{"compound": "2H-aluminum nitride", "system": "zirconium substitutional on aluminum complexed with an oxygen substitutional on nitrogen (Zr_Al–O_N), charge +1, spin 1/2, about Cs symmetry, nucleus: O with 3 Al at 1.88 to 1.92 Å and 1 Zr at 2.20 Å, part of the defect, 2.2 Å from the atom with the most spin", "method": "DFT-HSE06", "¹⁷O A_iso [MHz]": -6.11, "¹⁷O dipolar hyperfine coupling T (A∥ = a_iso + 2T) [MHz]": -5.96, "e²qQ/h for ¹⁷O [MHz]": 1.64, "quadrupole asymmetry parameter": 0.72, "atomic spin population (Voronoi partitioning) [electrons]": 0.066, "s-projected spin magnetization within the atom's PAW sphere [electrons]": 0.001}
{"compound": "beta-gallium(III) oxide", "space_group": "C2/m, No. 12", "system": "gallium monovacancy complexed with a sulfur substitutional on oxygen (V_Ga–S_O), charge 0, spin 1/2, on the Ga site with 4 O at a mean 1.84 Å and the O site with 3 Ga at a mean 1.87 Å, about C1 symmetry, nucleus: O with 1 S at 1.60 Å and 1 Ga at 2.02 Å, 1.6 Å from the atom with the most spin", "method": "DD-PBE0 on HSE06 geometries", "remark": "a lower, rearranged state exists", "¹⁷O A_iso [MHz]": -22.1, "¹⁷O dipolar hyperfine coupling T (A∥ = a_iso + 2T) [MHz]": -21.2, "e²qQ/h for ¹⁷O [MHz]": -10.3, "atomic spin population (Voronoi partitioning) [electrons]": 0.115}
{"compound": "ordered Hf0.5Zr0.5O2", "space_group": "Pc, No. 7", "system": "tungsten substitutional on hafnium complexed with an aluminum substitutional on zirconium (W_Hf–Al_Zr), polar orthorhombic phase, Hf and Zr in alternate (001) planes, charge -1, spin 1, about C1 symmetry, nucleus: O with 1 W at 2.03 Å, 1 Hf at 2.12 Å and 1 Zr at 2.16 Å, 2.03 Å from the atom with the most spin", "method": "DFT-HSE06", "¹⁷O A_iso [MHz]": 2.10, "¹⁷O dipolar hyperfine coupling T (A∥ = a_iso + 2T) [MHz]": 2.42, "e²qQ/h for ¹⁷O [MHz]": 2.78, "quadrupole asymmetry parameter": 0.83, "atomic spin population (Voronoi partitioning) [electrons]": 0.077, "s-projected spin magnetization within the atom's PAW sphere [electrons]": -0.001}
{"compound": "MgO", "space_group": "Fm-3m", "system": "Hg on Mg's site, charge -1, spin 1/2, about Oh symmetry, nucleus: O with 6 Mg at 2.10 to 2.11 Å, 3.64 Å from the atom with the most spin, mean of 8 alike", "method": "PBEsol on HSE06 geometries", "¹⁷O A_iso [MHz]": -9.55, "¹⁷O dipolar hyperfine coupling T (A∥ = a_iso + 2T) [MHz]": -0.24, "e²qQ/h for ¹⁷O [MHz]": -0.03, "atomic spin population (Voronoi partitioning) [electrons]": 0.002}
{"compound": "m-zirconium dioxide", "system": "oxygen monovacancy complexed with a magnesium substitutional on zirconium (V_O–Mg_Zr), charge -1, spin 1/2, on the O site with 3 Zr at a mean 2.09 Å, about C1 symmetry, nucleus: O with 3 Zr at 2.09 to 2.24 Å and 1 Mg at 2.36 Å, 4.46 Å from the atom with the most spin", "method": "PBEsol on HSE06 geometries", "¹⁷O A_iso [MHz]": -8.16, "¹⁷O dipolar hyperfine coupling T (A∥ = a_iso + 2T) [MHz]": -3.72, "e²qQ/h for ¹⁷O [MHz]": 1.22, "atomic spin population (Voronoi partitioning) [electrons]": 0.047}
{"compound": "α-aluminum oxide", "space_group": "R-3c, No. 167", "system": "aluminum monovacancy complexed with a hafnium substitutional on aluminum (V_Al–Hf_Al), charge -1, spin 1/2, about C1 symmetry, nucleus: O with 3 Al at 1.76 to 1.84 Å, 2.7 Å from the atom with the most spin", "method": "DD-PBE0 on HSE06 geometries", "¹⁷O A_iso [MHz]": -4.26, "¹⁷O dipolar hyperfine coupling T (A∥ = a_iso + 2T) [MHz]": -3.60, "e²qQ/h for ¹⁷O [MHz]": 3.87, "atomic spin population (Voronoi partitioning) [electrons]": 0.018}
{"compound": "α-quartz silica", "space_group": "P3221, No. 154", "system": "cadmium substitutional on silicon (Cd_Si), charge +1, spin 3/2, about C1 symmetry, nucleus: O with 2 Si at 1.61 to 1.63 Å, 5.04 Å from the atom with the most spin", "method": "DFT-HSE06", "remark": "a lower, rearranged state exists", "¹⁷O A_iso [MHz]": -2.61, "¹⁷O dipolar hyperfine coupling T (A∥ = a_iso + 2T) [MHz]": -6.42, "e²qQ/h for ¹⁷O [MHz]": -5.00, "quadrupole asymmetry parameter": 0.63, "atomic spin population (Voronoi partitioning) [electrons]": 0.102, "s-projected spin magnetization within the atom's PAW sphere [electrons]": 0.002}
{"compound": "monoclinic hafnia", "system": "niobium substitutional on hafnium complexed with a lanthanum substitutional on hafnium (Nb_Hf–La_Hf), charge +2, spin 1, about C1 symmetry, nucleus: O with 3 Hf at 2.13 to 2.29 Å and 1 O at 2.36 Å, with the most spin", "method": "DD-PBE0 on HSE06 geometries", "¹⁷O A_iso [MHz]": -21.1, "¹⁷O dipolar hyperfine coupling T (A∥ = a_iso + 2T) [MHz]": -59.2, "e²qQ/h for ¹⁷O [MHz]": -13.8, "atomic spin population (Voronoi partitioning) [electrons]": 0.790}
{"compound": "hafnon (hafnium silicate)", "system": "hydrogen at an interstitial site complexed with a fluorine substitutional on oxygen (H_i–F_O), charge +1, spin 1/2, about C1 symmetry, nucleus: O with 1 Si at 1.64 Å and 2 Hf at 2.14 to 2.27 Å, 2.19 Å from the atom with the most spin", "method": "r2SCAN on HSE06 geometries", "remark": "this charge is never the stable one; in a test radical the isotropic part was over 25% off the all-electron value", "¹⁷O A_iso [MHz]": -26.8, "¹⁷O dipolar hyperfine coupling T (A∥ = a_iso + 2T) [MHz]": -7.94}
{"compound": "cubic Y2O3", "space_group": "Ia-3", "system": "Cu on Y's site, charge -1, spin 1/2, on the Y site with 6 O at a mean 2.28 Å, about C1 symmetry, nucleus: O with 1 Cu at 2.05 Å and 3 Y at 2.24 to 2.33 Å, 2.05 Å from the atom with the most spin", "method": "DFT-HSE06", "¹⁷O A_iso [MHz]": -19.3, "¹⁷O dipolar hyperfine coupling T (A∥ = a_iso + 2T) [MHz]": -7.77, "e²qQ/h for ¹⁷O [MHz]": -3.25, "quadrupole asymmetry parameter": 0.04, "atomic spin population (Voronoi partitioning) [electrons]": 0.041, "s-projected spin magnetization within the atom's PAW sphere [electrons]": 0.003}
{"compound": "hexagonal lanthana", "system": "manganese substitutional on lanthanum (Mn_La), charge +1, spin 3/2, about Cs symmetry, nucleus: O with 1 Mn at 1.83 Å and 3 La at 2.54 to 2.61 Å, 1.83 Å from the atom with the most spin", "method": "DFT-HSE06", "remark": "this charge is never the stable one", "¹⁷O A_iso [MHz]": -10.7, "¹⁷O dipolar hyperfine coupling T (A∥ = a_iso + 2T) [MHz]": 3.87, "e²qQ/h for ¹⁷O [MHz]": 1.57, "quadrupole asymmetry parameter": 0.39, "atomic spin population (Voronoi partitioning) [electrons]": 0.069, "s-projected spin magnetization within the atom's PAW sphere [electrons]": 0.003}
{"compound": "tetragonal STO", "system": "rhodium substitutional on titanium (Rh_Ti), charge +1, spin 1, about C1 symmetry, nucleus: O with 1 Rh at 1.95 Å, 1 Ti at 2.02 Å and 3 Sr at 2.69 to 2.77 Å, 1.95 Å from the atom with the most spin, mean of 2 alike", "method": "DFT-HSE06", "remark": "some of the distortion may be the host's own", "¹⁷O A_iso [MHz]": -1.83, "¹⁷O dipolar hyperfine coupling T (A∥ = a_iso + 2T) [MHz]": -5.27, "e²qQ/h for ¹⁷O [MHz]": -6.83, "quadrupole asymmetry parameter": 0.29, "atomic spin population (Voronoi partitioning) [electrons]": 0.046, "s-projected spin magnetization within the atom's PAW sphere [electrons]": 0.001}
{"compound": "tetragonal germania", "system": "mercury substitutional on germanium (Hg_Ge), charge 0, spin 1, about D2h symmetry, nucleus: O with 2 Ge at 1.84 to 1.87 Å and 1 Hg at 2.08 Å, 2.08 Å from the atom with the most spin, mean of 4 alike", "method": "DFT-HSE06", "¹⁷O A_iso [MHz]": -31.9, "¹⁷O dipolar hyperfine coupling T (A∥ = a_iso + 2T) [MHz]": -20.3, "e²qQ/h for ¹⁷O [MHz]": 9.46, "quadrupole asymmetry parameter": 0.17, "atomic spin population (Voronoi partitioning) [electrons]": 0.229, "s-projected spin magnetization within the atom's PAW sphere [electrons]": 0.009}
{"compound": "zincite (zinc oxide)", "system": "osmium substitutional on zinc (Os_Zn), charge +3, spin 1/2, about Cs symmetry, nucleus: O with 1 Os at 1.79 Å and 2 Zn at 2.16 Å, 1.79 Å from the atom with the most spin", "method": "PBEsol on HSE06 geometries", "¹⁷O A_iso [MHz]": -5.05, "¹⁷O dipolar hyperfine coupling T (A∥ = a_iso + 2T) [MHz]": -23.1, "e²qQ/h for ¹⁷O [MHz]": 3.89, "atomic spin population (Voronoi partitioning) [electrons]": 0.144}
{"compound": "zirconium silicate", "space_group": "I41/amd, No. 141", "system": "hydrogen at an interstitial site complexed with a phosphorus substitutional on silicon (H_i–P_Si), charge -1, spin 1/2, about C1 symmetry, nucleus: O with 1 Si at 1.61 Å and 2 Zr at 2.19 to 2.20 Å, 2.2 Å from the atom with the most spin", "method": "PBEsol on HSE06 geometries", "remark": "this charge is never the stable one", "¹⁷O A_iso [MHz]": 4.69, "¹⁷O dipolar hyperfine coupling T (A∥ = a_iso + 2T) [MHz]": -1.03, "atomic spin population (Voronoi partitioning) [electrons]": 0.027}
{"compound": "cubic gallium arsenide", "system": "tin substitutional on gallium complexed with an oxygen substitutional on arsenic (Sn_Ga–O_As), charge +1, spin 1/2, about C3v symmetry, nucleus: O with 3 Ga at 2.02 to 2.03 Å, part of the defect, 2.97 Å from the atom with the most spin", "method": "DFT-HSE06", "remark": "this charge is never the stable one", "¹⁷O A_iso [MHz]": -81.8, "¹⁷O dipolar hyperfine coupling T (A∥ = a_iso + 2T) [MHz]": -10.7, "e²qQ/h for ¹⁷O [MHz]": 6.45, "quadrupole asymmetry parameter": 0.00, "atomic spin population (Voronoi partitioning) [electrons]": 0.100, "s-projected spin magnetization within the atom's PAW sphere [electrons]": 0.009}